r2SCAN on HSE06 geometries gives a vacancy of Al next to a vacancy of O in theta-Al2O3 (C2/m) (charge +1, spin 1, on the Al site with 4 O at a mean 1.77 Å and the O site with 3 Al at a mean 1.83 Å, about C1 symmetry) a total spin-up minus spin-down population of the Al atoms of -0.03 electrons and a total spin-up minus spin-down population of the O atoms of 2.03 electrons.